Calculated properties

scalar-relativistic Hartree-Fock gives an isolated pair of neutral He and Ba atoms (lowest electronic state found, relative to the separate atoms) (remark: not checked against measurements) an interaction energy at a separation of 1.4 Å of 9.440 eV, an interaction energy at a separation of 1.5 Å of 6.882 eV, an interaction energy at a separation of 1.6 Å of 5.005 eV, an interaction energy at a separation of 1.8 Å of 2.660 eV, an interaction energy at a separation of 2 Å of 1.470 eV and an interaction energy at a separation of 2.2 Å of 0.882 eV.

scalar-relativistic r2SCAN predicts that a two-atom system of uncharged Y and Sb in free space (lowest electronic state found, relative to the separate atoms) (remark: not checked against measurements) has an interaction energy at a separation of 2.2 Å of -0.399 eV and an interaction energy at a separation of 2.4 Å of -1.979 eV.

scalar-relativistic r2SCAN gives a two-atom system of uncharged Ne and Rh in free space (lowest electronic state found, relative to the separate atoms) (remark: not checked against measurements) an interaction energy at a separation of 0.2 Å of 8432.5 eV, an interaction energy at a separation of 0.25 Å of 5200.0 eV, an interaction energy at a separation of 0.3 Å of 3385.6 eV, an interaction energy at a separation of 0.35 Å of 2322.0 eV, an interaction energy at a separation of 0.4 Å of 1662.5 eV and an interaction energy at a separation of 0.45 Å of 1218.0 eV.

scalar-relativistic PBE0 gives a two-atom system of uncharged Ne and Sb in free space (lowest electronic state found, relative to the separate atoms) (remark: not checked against measurements) an interaction energy at a separation of 0.2 Å of 9258.1 eV, an interaction energy at a separation of 0.25 Å of 5698.5 eV, an interaction energy at a separation of 0.3 Å of 3761.0 eV, an interaction energy at a separation of 0.35 Å of 2623.9 eV, an interaction energy at a separation of 0.4 Å of 1881.5 eV and an interaction energy at a separation of 0.45 Å of 1361.8 eV.

scalar-relativistic ωB97M-V predicts that an isolated pair of neutral Si and Hf atoms (lowest electronic state found, relative to the separate atoms) (remark: not checked against measurements) has an interaction energy at a separation of 0.6 Å of 782.0 eV, an interaction energy at a separation of 0.7 Å of 458.5 eV and an interaction energy at a separation of 0.8 Å of 287.0 eV.

scalar-relativistic PBE0 gives a two-atom system of uncharged Al and Xe in free space (lowest electronic state found, relative to the separate atoms) (remark: not checked against measurements) an interaction energy at a separation of 3.25 Å of 0.009 eV and an interaction energy at a separation of 3.5 Å of -0.024 eV.

scalar-relativistic MP2 gives a two-atom system of uncharged Ne and Cs in free space (lowest electronic state found, relative to the separate atoms) (remark: not checked against measurements; the basis may hold a barely bound electron too tightly) an interaction energy at a separation of 0.35 Å of 2782.8 eV.

scalar-relativistic Hartree-Fock predicts that a two-atom system of uncharged Al and Ge in free space (lowest electronic state found, relative to the separate atoms) (remark: not checked against measurements) has an interaction energy at a separation of 1.1 Å of 45.84 eV, an interaction energy at a separation of 1.2 Å of 31.93 eV, an interaction energy at a separation of 1.3 Å of 22.37 eV, an interaction energy at a separation of 1.4 Å of 15.53 eV, an interaction energy at a separation of 1.5 Å of 10.58 eV and an interaction energy at a separation of 1.6 Å of 7.003 eV.

scalar-relativistic MP2 gives a two-atom system of uncharged Cr and Ta in free space (lowest electronic state found, relative to the separate atoms) (remark: not checked against measurements; lacks spin-orbit coupling, which matters here; far from CCSD(T), as second order isn't enough) an interaction energy at a separation of 1.2 Å of 32.54 eV and an interaction energy at a separation of 1.3 Å of 13.81 eV.

scalar-relativistic LDA gives an isolated pair of neutral C and Zr atoms (lowest electronic state found, relative to the separate atoms) (remark: not checked against measurements) an interaction energy at a separation of 1.5 Å of -5.294 eV.

scalar-relativistic ωB97M-V gives a two-atom system of uncharged Sr and Cd in free space (lowest electronic state found, relative to the separate atoms) (remark: not checked against measurements) an interaction energy at a separation of 2.2 Å of 4.335 eV, an interaction energy at a separation of 2.4 Å of 2.701 eV, an interaction energy at a separation of 2.6 Å of 1.576 eV, an interaction energy at a separation of 2.8 Å of 0.883 eV, an interaction energy at a separation of 3 Å of 0.462 eV and an interaction energy at a separation of 3.25 Å of 0.168 eV.

scalar-relativistic ωB97M-V predicts that a two-atom system of uncharged He and Y in free space (lowest electronic state found, relative to the separate atoms) (remark: not checked against measurements) has an interaction energy at a separation of 1.3 Å of 7.309 eV, an interaction energy at a separation of 1.4 Å of 4.914 eV, an interaction energy at a separation of 1.5 Å of 3.303 eV, an interaction energy at a separation of 1.6 Å of 2.236 eV, an interaction energy at a separation of 1.8 Å of 1.088 eV and an interaction energy at a separation of 2 Å of 0.614 eV.

scalar-relativistic LDA gives a two-atom system of uncharged Br and Pd in free space (lowest electronic state found, relative to the separate atoms) (remark: not checked against measurements) an interaction energy at a separation of 0.7 Å of 766.6 eV, an interaction energy at a separation of 0.8 Å of 471.9 eV, an interaction energy at a separation of 0.9 Å of 290.2 eV, an interaction energy at a separation of 1 Å of 176.8 eV, an interaction energy at a separation of 1.1 Å of 108.3 eV and an interaction energy at a separation of 1.2 Å of 66.49 eV.

scalar-relativistic Hartree-Fock predicts that a two-atom system of uncharged Ta and Os in free space (lowest electronic state found, relative to the separate atoms) (remark: not checked against measurements; lacks spin-orbit coupling, which matters here) has an interaction energy at a separation of 1.8 Å of 3.865 eV and an interaction energy at a separation of 2 Å of 0.886 eV.

scalar-relativistic LDA predicts that a two-atom system of uncharged Na and Hf in free space (lowest electronic state found, relative to the separate atoms) (remark: not checked against measurements; lacks spin-orbit coupling, which matters here) has an interaction energy at a separation of 0.9 Å of 135.9 eV, an interaction energy at a separation of 1 Å of 89.18 eV, an interaction energy at a separation of 1.1 Å of 59.36 eV, an interaction energy at a separation of 1.2 Å of 39.76 eV, an interaction energy at a separation of 1.3 Å of 26.57 eV and an interaction energy at a separation of 1.4 Å of 17.88 eV.

scalar-relativistic LDA gives a two-atom system of uncharged Rh and Ta in free space (lowest electronic state found, relative to the separate atoms) (remark: not checked against measurements; lacks spin-orbit coupling, which matters here) an interaction energy at a separation of 1.8 Å of -5.198 eV and an interaction energy at a separation of 2 Å of -6.948 eV.